{"formula": "Ti6C2N(1 0 0) surface", "sg": "No. 136", "case": "9.9 Å film", "xc": "HSE12s", "calculated band gap [eV]": 0.00}
{"formula": "TiRhP(10-10) surface", "sg": "No. 189", "case": "10.8 Å film", "xc": "HSE06", "calculated band gap [eV]": 0.00}
{"formula": "BaMgAuGa2(1 0 0) surface", "sg": "No. 44", "case": "4.5 Å film", "xc": "r²SCAN", "calculated band gap [eV]": 0.00}
{"formula": "RuNi5Al6(0 1 0) surface", "sg": "No. 65", "case": "12.3 Å film", "xc": "LDA", "calculated band gap [eV]": 0.00}